DFT results

## orthorhombic ordered Cs<sub>0.5</sub>Li<sub>0.5</sub>PuSe<sub>2</sub> in Cmcm
r2SCAN+rVV10 results
closest Li–Se contact distance: 2.50 angstrom
closest Pu–Se contact distance: 2.90 angstrom
closest Cs–Se contact distance: 3.51 angstrom

## monoclinic TiCu<sub>3</sub>CsS<sub>4</sub> in P2<sub>1</sub>/m
r2SCAN results
closest Ti–S contact distance: 2.22 angstrom
closest Cu–S contact distance: 2.28 angstrom
closest Cs–S contact distance: 3.60 angstrom

## triclinic C<sub>14</sub>H<sub>12</sub>ClN<sub>3</sub>OS in P-1
r2SCAN+rVV10 results
closest H–N contact distance: 1.03 angstrom
closest C–H contact distance: 1.08 angstrom
closest C–O contact distance: 1.21 angstrom
closest C–N contact distance: 1.33 angstrom
shortest C–C bond length: 1.38 angstrom
closest C–S contact distance: 1.67 angstrom

## SiSe2 in P-4m2
r2SCAN+rVV10 results
closest Si–Se contact distance: 2.30 angstrom

## tetragonal Zn<sub>2</sub>Rh<sub>4</sub>MgGe in P4/mmm
r2SCAN results
closest Rh–Ge contact distance: 2.57 angstrom
closest Rh–Zn contact distance: 2.57 angstrom
closest Mg–Rh contact distance: 2.65 angstrom

## monoclinic NiKRbBr<sub>4</sub> in P2<sub>1</sub>/m
r2SCAN+U+rVV10 results
closest Ni–Br contact distance: 2.39 angstrom
closest K–Br contact distance: 3.31 angstrom
closest Rb–Br contact distance: 3.44 angstrom

## tetragonal InRh<sub>5</sub>Ca<sub>2</sub>Ge<sub>2</sub> in P4/mbm
r2SCAN results
closest Rh–Ge contact distance: 2.44 angstrom
closest Rh–In contact distance: 2.81 angstrom
closest Ca–Ge contact distance: 2.83 angstrom

## Ca8Mn5Ti3O23 in Pmm2
r2SCAN+U results
closest Ti–O contact distance: 1.80 angstrom
closest Mn–O contact distance: 1.84 angstrom
closest Ca–O contact distance: 2.33 angstrom